First-principles data

Formula  Symmetry  Theory  Remark  Mixing enthalpy with respect to P-1 SrAgBr6 and P-1 SrAgI6 [meV/atom]
SrAgIBr5  P1  rev-vdW-DF2  doubtful: it includes the strain energy of another functional's geometry  25.11